Computed values

crystal, space group, case, method, remark, m_e* [m_e]
As2Se3 (arsenic triselenide), #12, "2D slab, 1 layer", PBE+D3(BJ), -, 0.12
Li2AlInSe4, #82, -, RPBE, -, 0.29
Zn4TeSe3, #215, -, DFT-PBEsol, -, 0.09
Pb4TeS2Se, #47, -, DFT-r2SCAN, doubtful, 0.18
InAl3As4, #9, -, DFT-r2SCAN, doubtful, 0.32
InGaSSe, #186, -, r2SCAN+D3(BJ), -, 0.15
Cd2HgZn5S8, #6, -, DFT (LDA), -, 0.14
NaLiTaNbO6, C2, -, DFT-PBEsol, doubtful, 2.95
Mo3WS12, #75, -, rev-vdW-DF2, -, 0.37
Cd3HgSTe3, #160, -, DFT-r2SCAN, -, 0.08
Sn2GeS3Se3, #157, -, PBE+D3(BJ), -, 0.32
InGaAlP3, #156, -, RPBE+D3+SOC, -, 0.13
Hf3S4Se2, #12, -, PBE+D3(BJ), doubtful, 0.51
CSiO4, #20, -, DFT-PBEsol, -, 0.74
La4ZrSi2O12, R-3, -, DFT-PBEsol, doubtful, 2.39
MgNi2O4, #88, -, mBJ, -, 2.18
Zr3Si3N8, C2, -, GLLB-SC, -, 0.79
WTeSe, C2/m, "sheet, 2 layers", rev-vdW-DF2, doubtful, 0.56
Na2PtH4, I4/mmm, -, DFT-r2SCAN, -, 0.56
Bi2Sb2Se3Te2S, Pm, -, r2SCAN+D3(BJ), doubtful: the gap is so narrow that the bands may be inverted, 0.38
ScYSi2O7, #5, -, WC, -, 1.83
TiSiC2, #160, -, LAK, -, 0.71
Sn2Pb5GeTe2Se6, #8, -, rVV10, doubtful, 0.18
Rb2CdICl3, #71, -, DFT-PBEsol, -, 0.48